Simulation summary

We ran HSE06 on Nb on Hf's site next to a vacancy of O in monoclinic HfO2 (space group P21/c) (charge 0, spin 1/2, on the O site with 4 Hf at a mean 2.20 Å, about C1 symmetry, nucleus: Hf with 6 O at 2.06 to 2.19 Å, 3.35 Å from the atom with the most spin) (remark: hardly checked against measurements for such a metal; the isotropic part lacks core polarization) and found that its smallest-magnitude principal value of the ¹⁷⁷Hf hyperfine tensor is -19.9 MHz, its ¹⁷⁷Hf HFC principal value A$_{ii}$ (second largest in magnitude) is -21.8 MHz and its largest-magnitude principal value of the ¹⁷⁷Hf hyperfine tensor is -25.4 MHz.